Computed values

- La2SeSO2 (Cmc2_1): AM05 (remark: doubtful: it includes the strain energy of another functional's geometry) E_mix (ref. LaSO and LaSeO, both Cmce) 3.086 meV/atom